trigonal In$_2$HfGeTe$_6$ in P$\bar{3}$m1, no. 164
functional: r2SCAN+rVV10
theoretical energy band gap: 0.00 eV

CaMnBeP2 in P4/nmm
functional: r2SCAN
mass density: 3.22 g cm⁻³
energy relative to competing phases: 101 meV atom⁻¹
crystal binding energy relative to isolated atoms: 4.00 eV per atom

tetragonal CdIn$_2$PbAs$_4$ in I$\bar{4}$2m, no. 121
functional: r2SCAN+rVV10
volume: 28.8 A^3/atom

tetragonal Sr$_4$Sb$_2$Te in I$\bar{4}$2d, no. 122
functional: r2SCAN+rVV10
bulk modulus B$_0$: 36 GPa